First-principles data

r2SCAN with HSE06 band edges gives a Fe interstitial (Fe$_{i}$) in ferroelectric LiNbO$_{3}$ (remark: a lower state may be missing; a charge may not be stable; a further charge may be stable) a q$_{min}$ (lowest stable charge state) of -2 e.